Calculated properties

gaseous PCl2(NiPr2) (name: dichloro(diisopropylamino)phosphine) was studied in ωB97M-V//ωB97X-D3(BJ) (remark: the ion is at best metastable), where its change in cation energy upon geometry optimization from the neutral structure equals -0.45 eV. Within ωB97M-V//ωB97X-D3(BJ), gaseous YH(tBu)2 (name: bis(tert-butyl)hydridoyttrium) is found to have an energy change of the cation on relaxation from the neutral geometry (with rearrangement) of -0.84 eV. Within ωB97M-V//ωB97X-D3(BJ), gaseous Pd(OH)(hfac) (name: (hexafluoroacetylacetonato)(hydroxo)palladium) is found to have a change in cation energy upon geometry optimization from the neutral structure of -0.19 eV and an energy change of the anion on relaxation from the neutral geometry of -0.60 eV. Within ωB97M-V//ωB97X-D3(BJ), gaseous Ru(NH2)(hfac)(CO)2 (name: amidodicarbonyl(hexafluoroacetylacetonato)ruthenium) is found to have a change in cation energy upon geometry optimization from the neutral structure of -0.67 eV and an energy change of the anion on relaxation from the neutral geometry of -0.65 eV. gaseous Mg(OH)(dmap) (name: (1-dimethylamino-2-propoxo)(hydroxo)magnesium) was studied in ωB97M-V//ωB97X-D3(BJ), where its energy change of the cation on relaxation from the neutral geometry (with rearrangement) equals -0.67 eV. Within ωB97M-V//ωB97X-D3(BJ), gaseous Sc(iPr)Cl2 (name: dichloro(isopropyl)scandium) is found to have an energy change of the cation on relaxation from the neutral geometry (with rearrangement) of -0.78 eV and an E_anion(relaxed) − E_anion(vertical attachment) for an anion that rearranges of -0.47 eV.